DFT results

r2SCAN+D3(BJ)-ATM predicts that a substitutional strontium impurity at the scandium site (Sr_Sc) (site 1 of 3) in Al4GaSc3N8 (space group Cm, No. 8) (on 1 of 6 sublattice sites) has a net spin magnetisation per cell of 1 Bohr magnetons and a maximum spin magnetic moment on a single atom of 0.434 Bohr magnetons. r2SCAN meta-GGA gives a SnAu3Pd4(100) slab (space group I4/mmm, No. 139) (t_film = 6.3 Å) an average DOS within approximately ±0.2 eV of the Fermi level of 0.324 states/eV per atom. rVV10 predicts that InSb3SeTe5 (space group R3m, No. 160) has an average DOS within approximately ±0.4 eV of the Fermi level of 0.223 states/eV per atom. vdW-DF-cx predicts that Cd substituting for Lu in Lu2Si2O7 (space group C2/m) (1 in 6) (remark: doubtful: it includes the strain energy of another functional's geometry) has a substitution energy E_sub of 8.46 eV. r2SCAN meta-GGA predicts that a (001) film of ZnSr2Ba2 (ca. 13 Å thick, in the ordered crystal's own setting, outermost Sr sites occupied by La) has a workfunction of 2.63 eV. HSE06 hybrid DFT gives a neutral missing magnesium atom (v_Mg) in GaScMg (space group P31m, No. 157) (27-atom simulation cell) an average DOS within approximately ±0.4 eV of the Fermi level of 0.343 states/eV per atom. r2SCAN+D3(BJ)+SOC gives TiAl3 (space group I4/mmm) an average DOS within approximately ±0.4 eV of the Fermi level of 0.349 states/eV per atom. r2SCAN meta-GGA predicts that GaPd2Sr (space group R-3m, No. 166) has a lattice parameter a of 5.718 Å and a c-axis lattice parameter of 24.66 Å. r2SCAN meta-GGA gives FeZr3Hf3Se2 (space group P31m, No. 157) a lattice parameter a of 7.518 Å, a c-axis lattice parameter of 6.981 Å, a ρ_calc of 9.941 g/cm3, an average distance from each atom to its closest neighbor of 2.711 Å and a mean separation ⟨d⟩ between hafnium and its 2 closest neighbors of 2.712 Å. MACE-MPA-0 (machine-learned potential) gives Co3Ti2Y (space group P4/mmm, No. 123) a Hill-averaged shear modulus G_H of 46.24 GPa, a Young's modulus (Voigt–Reuss–Hill average) of 123.5 GPa, a single-crystal elastic constant C11 of 209.1 GPa, a single-crystal elastic constant C12 of 91.67 GPa, a single-crystal elastic constant C13 of 75.27 GPa and a single-crystal elastic constant C33 of 224.3 GPa. r2SCAN meta-GGA predicts that a neutral aluminum antisite on the titanium site (Al_Ti) in Al2Ti (space group Pmmn, No. 59) (24-atom simulation cell) has a mean outward displacement of first-shell atoms from the defect site of 0.010 Å and a maximum host-atom displacement of 0.058 Å. r2SCAN+D3(BJ) gives hafnium disulfide (HfS2) (space group Cmc21, No. 36) a cell volume per atom of 22.4 Å³/atom. PBEsol+DMFT gives cubic BaFeO3 (space group Pm-3m) a largest persistent d-electron local moment in the paramagnet of 3.808 Bohr magnetons and a highest instantaneous on-site magnetic moment of the d electrons of 3.964 Bohr magnetons. r2SCAN meta-GGA gives a ZnAuRh2Ba4(11-20) slab (space group P-6m2, No. 187) (t_film = 11.3 Å) a workfunction of 2.53 eV. WC gives VTiO4 (space group P212121, No. 19) a calculated band gap E_g of 0.00 eV. r2SCAN meta-GGA gives copper substituting for boron in zinc-blende BP (space group F-43m, #216) (sublattice concentration 1/27) a substitution energy E_sub of 3.27 eV.